Computed values

PBEsol gives BaHfSb$_2$O$_8$ (P$\bar{3}$m1) a theoretical band gap E$_g$ of 2.4 eV.